{"compound": "a-WO₃ (4.1 OH/nm², model of W native oxide) vs. a-SiO₂ (4.1 OH/nm²)", "system": "initial uptake of RuO4 with no inhibitor, precursor at 10 Pa", "method": "transition-state theory on HSE06-D3(BJ)//r2SCAN+rVV10 (no better than guessing on published processes)", "remark": "r2SCAN+rVV10 missed its lab check on sticking probabilities; first steps on ideal surfaces, not a film's selectivity; one patch of a glass that a learned potential made; the limits are for a further step that takes 1 s or no time; the slab has a lower form; this approach missed its lab check on selectivity; uptake on oxidised W may be too low", "lower end of the estimated range of log10 of the oxidised W versus SiO₂ uptake-rate ratio at 150 °C": -7.3, "lower end of the estimated range of log10 of the oxidised W versus SiO₂ uptake-rate ratio at 250 °C": -8.1, "lower end of the estimated range of log10 of the oxidised W versus SiO₂ uptake-rate ratio at 350 °C": -8.7, "upper limit of lg(R_W,ox/R_SiO₂) at T = 150 °C": 13.0, "upper limit of lg(R_W,ox/R_SiO₂) at T = 250 °C": 12.8, "upper limit of lg(R_W,ox/R_SiO₂) at T = 350 °C": 12.7}